{"compound": "PtCoO2", "space_group": "R-3m", "system": "(11-20) surface, 5.6 Å film", "method": "r2SCAN+rVV10", "density of states N(E) averaged over approximately EF ± 0.2 eV [states/eV per atom]": 0.369}
{"compound": "CuZnSn(1 1 0)", "space_group": "Fmmm, orthorhombic", "system": "9.1 Å film", "method": "DFT (PBEsol)", "density of states N(E) averaged over approximately EF ± 0.2 eV [states/eV per atom]": 0.364}
{"compound": "CaBi2", "space_group": "Cmcm, orthorhombic", "method": "DFT (PBEsol)", "density of states N(E) averaged over approximately EF ± 0.2 eV [states/eV per atom]": 0.377}
{"compound": "B31 NiSi(1 0 0)", "system": "15.3 Å film", "method": "DFT (PBE)", "density of states N(E) averaged over approximately EF ± 0.2 eV [states/eV per atom]": 0.428}